Task: estimate the PET-OMAD-S+D3(BJ) (machine-learned potential) result for MoS2Te2W in P-6m2, no. 187.
Answer: G_H 48.97 GPa, Young's modulus (Voigt–Reuss–Hill average) 121.4 GPa, C11 193.5 GPa, C12 49.99 GPa, C13 32.10 GPa and C33 111.9 GPa

Task: estimate the SevenNet-l3i5 (machine-learned potential) result for Mo3W in P2/m, no. 10.
Answer: G_H 53.67 GPa, Young's modulus (Voigt–Reuss–Hill average) 151.3 GPa, ν (Hill average) 0.410, longitudinal sound speed in the polycrystalline material 5.361 km s⁻¹, polycrystalline transverse sound velocity 2.095 km s⁻¹ and θ_D from elastic constants 280.5 K